Simulation summary

Crystal & Space group & Method & Result \\
\hline
Na3Sm5Rh5Ta3O24 & P21/m & r²SCAN & ρ$_{calc}$ 7.96 g/cc; energy relative to competing phases 22 meV per atom \\
Hf$_{2}$TaCo$_{20}$B$_{6}$ & Fm$\bar{3}$m & r²SCAN & ρ$_{calc}$ 9.98 g/cc; energy relative to competing phases 60 meV per atom; cohesive energy E$_{c}$ 5.50 eV atom⁻¹; density of states at the Fermi level 0.64 per eV per atom \\
TiSnS$_{4}$ & P$\bar{3}$m1 & r2SCAN+rVV10 & ρ$_{calc}$ 3.83 g/cc; energy relative to competing phases 29 meV per atom; cohesive energy E$_{c}$ 4.44 eV atom⁻¹ \\
K2Mn2VO4(AsO4) & R3 & r2SCAN+U & ρ$_{calc}$ 3.29 g/cc; energy relative to competing phases -18 meV per atom \\
U$_{2}$Cr$_{2}$C$_{3}$ & C2/m & PBEsol & ρ$_{calc}$ 12.54 g/cc; energy relative to competing phases -95 meV per atom; density of states at the Fermi level 0.88 per eV per atom \\
TiN$_{2}$O$_{2}$F$_{6}$ & P$\bar{3}$m1 & r2SCAN+rVV10 & ρ$_{calc}$ 2.63 g/cc; energy relative to competing phases 12 meV per atom; cohesive energy E$_{c}$ 4.28 eV atom⁻¹ \\
SbS$_{2}$ & C2/m & r2SCAN+rVV10 & ρ$_{calc}$ 4.30 g/cc; energy relative to competing phases 7 meV per atom; cohesive energy E$_{c}$ 3.24 eV atom⁻¹ \\
NH$_{4}$K$_{6}$Na$_{4}$Tl$_{4}$Be$_{6}$AlF$_{30}$ & Cm & r2SCAN+rVV10 & ρ$_{calc}$ 4.13 g/cc; energy relative to competing phases 7 meV per atom; cohesive energy E$_{c}$ 4.50 eV atom⁻¹ \\
cubic Al1 Cu2 Tb1 & Fm-3m, No. 225 & r²SCAN & ρ$_{calc}$ 7.85 g/cc; energy relative to competing phases 39 meV per atom; density of states at the Fermi level 0.33 per eV per atom \\
Hf$_{2}$CN & I4$_{1}$/amd & r²SCAN & ρ$_{calc}$ 13.21 g/cc; energy relative to competing phases -13 meV per atom; cohesive energy E$_{c}$ 7.90 eV atom⁻¹; density of states at the Fermi level 0.20 per eV per atom \\
Mg$_{4}$ScO$_{5}$ & R$\bar{3}$m & r²SCAN & ρ$_{calc}$ 3.82 g/cc; energy relative to competing phases 64 meV per atom; cohesive energy E$_{c}$ 5.49 eV atom⁻¹; density of states at the Fermi level 0.07 per eV per atom \\
K$_{2}$BeSi$_{4}$ & F$\bar{4}$3m & r²SCAN & ρ$_{calc}$ 2.09 g/cc; energy relative to competing phases 81 meV per atom; cohesive energy E$_{c}$ 3.45 eV atom⁻¹ \\
GeBr$_{2}$Cl$_{2}$ & F$\bar{4}$3m & r2SCAN+D4 & ρ$_{calc}$ 2.98 g/cc; energy relative to competing phases 22 meV per atom \\
Ni2BeGa & Fm-3m & r²SCAN & ρ$_{calc}$ 7.78 g/cc; energy relative to competing phases 60 meV per atom; cohesive energy E$_{c}$ 4.36 eV atom⁻¹; density of states at the Fermi level 0.51 per eV per atom \\
Cs$_{4}$SeCl$_{2}$ & Cmmm & r²SCAN & ρ$_{calc}$ 3.13 g/cc; energy relative to competing phases 79 meV per atom; cohesive energy E$_{c}$ 2.88 eV atom⁻¹ \\
HfSn2SeS3 & Pnma & r2SCAN+rVV10 & ρ$_{calc}$ 5.74 g/cc; energy relative to competing phases 58 meV per atom; cohesive energy E$_{c}$ 4.66 eV atom⁻¹ \\